[r²SCAN on r²SCAN+rVV10 geometries] amorphous SiO₂ network averaging 1/6 OH group per Si atom (model stoichiometry Si₃₆O₇₅H₆), one H2O molecule (remark: not checked against measurements; the glass is a bond-switching model): E_sol (most stable site, vs. free gas, < 0 if bound, median of 5 cells) = -0.60 eV
[HSE06 on r²SCAN+rVV10 geometries] rutile-phase TiO₂, epitaxial (111) film with 50% of the strain needed to match MoO₂, C2/c symmetry (remark: not checked against measurements): computed E_g = 3.49 eV
[PBE0-D3(BJ)//ωB97X-D3(BJ)] gas-phase ion-pair formation e⁻ + Sn(CH2Ph)Cl3 → Sn(CH2Ph)Cl2⁺ + Cl⁻ + e⁻ (remark: not checked against measurements): thermodynamic threshold (T = 0 K) = 7.51 eV
[binary-encounter-Bethe (BEB) theory on Hartree-Fock orbitals with an ωB97M-V threshold] gaseous Sb(SiH3)2, name: bis(silyl)antimony (remark: not checked against measurements): 70 eV total electron ionisation (EI) cross-section = 13.7 Å², 100 eV total electron ionisation (EI) cross-section = 12.4 Å², 200 eV total electron ionisation (EI) cross-section = 8.95 Å², 500 eV total electron ionisation (EI) cross-section = 4.86 Å², 1000 eV total electron ionisation (EI) cross-section = 2.85 Å²
[r2SCAN] am-InGaZnO₄, O atom (bonded to 1 In, 1 Ga and 2 Zn; 3.00 Å from the defect) at an O vacancy holding one H (charge -1; as H on metal; the missing O was bonded to 2 Ga and 1 Zn; nearest metals Ga at 1.9 Å, Zn at 2.5 Å, Ga at 2.9 Å, Ga at 3.1 Å and In at 3.6 Å) (remark: such values missed their lab check; a learned potential made the glass; metals trap two of the electrons, and in HSE06 such forms are almost never as stable as charge +1; includes a lasting rearrangement of the glass): ¹⁷O quadrupole coupling constant (C_Q) = 2.27 MHz, EFG tensor asymmetry = 0.48
[r²SCAN+rVV10] polar orthorhombic (Pca21) Hf0.5Zr0.5O2 with Ge on 3.12% of the cation sites and Ti on 3.12% of the cation sites, stress-free, one quasi-random Hf15Zr15GeTiO64 cell: CN_eff(Ge) = 5.4, mean bond distance of Ge to its bonded neighbours = 1.919 angstrom, CN_eff(Hf) = 6.7, mean bond distance of Hf to its bonded neighbours = 2.126 angstrom, CN_eff(Zr) = 6.6, mean bond distance of Zr to its bonded neighbours = 2.139 angstrom
[PW6B95-D3(BJ)//ωB97X-D3(BJ)] gas-phase reaction MoOF4 + B(OH)(OSiH3)2 → MoO(OB(OSiH3)2)F3 + HF, second reactant: a molecular model of boron's hydroxyl; surface modeled: silica (remark: not checked against measurements): activation enthalpy at 298 K relative to the separated reactants on the singlet surface = 29.8 kJ/mol
[PBEsol ΔSCF on r²SCAN+rVV10 geometries] Si(100)-(2×1) with every dimer capped by one OH and one H, the OH groups aligned on one side of the row, surface Si atom (bonded to H and 2 Si, and to C of the adsorbate; 1.4 Å below the adsorbate-free surface's top heavy atom) beside reacted 3-hexyne (inserted into a surface Si-Si bond), areal coverage of 0.85 per square nanometer (remark: other products may be lower): Si 2p3/2 XPS binding energy referred to the vacuum level of the surface before adsorption and calibrated to a single measured peak = 103.99 eV, Si 2p3/2 chemical shift referenced to the substrate's own Si 2p3/2 line = 0.28 eV
[ωB97M-V//r²SCAN+rVV10] atomic F adsorbed on amorphous SiO2 with 4.1 Si-CH3 per nm², coverage 0.69 per nm², reacted: on 1 Si, CH3 came loose from the slab, and in the surface 1 Si-C bond opened (remark: not checked against measurements; one small patch, and a learned potential made the glass; other products may be lower): adsorption energy with surface reaction, referenced to the gas-phase molecule (exothermic negative) = -3.04 eV
[r²SCAN+rVV10] an O vacancy near the interface of SiO2 on Si(001), 0.0 Å into the Si from interface 1, total charge 0, reaction: Si-Si + H2O → Si-OH + H-Si (remark: one path at one site in one model; may include a change elsewhere in the stack; an end point may not be fully relaxed; not checked against measurements): initial-state energy relative to the isolated neutral site and gas-phase H₂O = -0.30 eV, ΔE_TS vs. neutral site + H₂O(g) = 1.85 eV, energy of the final state with respect to the neutral site plus free H₂O = -0.44 eV
[r2SCAN] substitutional Al on the W site in the W(110)/amorphous HfO₂/W(110) stack with 6.2 extra O atoms per nm², interface 1, first electrode layer from the oxide, 2 oxygen and 6 tungsten neighbours, N = 8.8×10¹³ cm⁻² (remark: one site in one model; includes a wider rearrangement of the stack; not checked against measurements): formation energy at the electrode's Fermi level (against fcc Al and bcc W) = -1.14 eV
[HSE06 on r²SCAN geometries] a-In-Zn-O (cation ratio In:Zn = 1:3), Zn atom (bonded to 5 O; 3.75 Å from the defect) at an O vacancy holding one H (charge -1; as H on metal; the missing O was bonded to 1 In and 3 Zn; nearest metals In at 1.4 Å, Zn at 1.8 Å, Zn at 2.1 Å, Zn at 2.7 Å and Zn at 3.3 Å) (remark: such values missed their lab check; a learned potential made the glass; it may ionize in a larger cell; metals trap two of the electrons, and in HSE06 such forms are almost never as stable as charge +1): ⁶⁷Zn NQCC (C_Q) = -12.9 MHz